amorphous In-Ga oxide (In:Ga = 2:1), Ga atom (bonded to 4 O; 2.08 Å from the defect) at an O vacancy (charge +2; the missing O was bonded to 2 In and 2 Ga; nearest metals In at 1.8 Å, Ga at 2.1 Å, In at 2.2 Å, Ga at 2.6 Å and Ga at 3.4 Å); DFT-r2SCAN (remark: not checked against measurements; a learned potential made the glass; includes a lasting rearrangement of the glass; without the cell's charged background, about 0.2 eV higher per unit of positive charge; with the core hole its sign may differ); initial-state Ga 1s core-level binding energy shift relative to the Ga average in the defect-free film: 0.28 eV; ΔEB(Ga 1s, initial state) with respect to the same site in the defect-free cell: 0.32 eV